[r2SCAN + Landauer transport] Al-decorated Σ7(321)/[-111] STGB in fcc-Ir, substitutional (Ir replaced), solute loading 1.21 atoms per nm² (remark: this method missed its lab check on pure metals' clean boundaries; may not be converged): additional specific resistance due to the solute = 0.023 fΩ m², areal resistance = 0.778 fΩ m², average reflection probability R = 60.9 %, Landauer G/A = 0.7832 ×10¹⁵ S/m²